First-principles data

r2SCAN meta-GGA predicts that an O atom (bonded to 1 In, 1 Ga and 1 Zn; to 1 In, 2 Ga and 1 Zn without the defect; 3.57 Å from the defect) at an O vacancy (charge +2; the missing O was bonded to 2 In and 1 Ga; nearest metals In at 2.1 Å, In at 2.5 Å, Ga at 2.6 Å, Ga at 3.2 Å and Zn at 3.6 Å) in amorphous InGaZnO4 of low density (5.53 g/cm³) (remark: such values missed their lab check; a learned potential made the glass; includes a lasting rearrangement of the glass) has a quadrupole coupling C_Q of ¹⁷O of -3.57 MHz and a field-gradient asymmetry η of 0.88.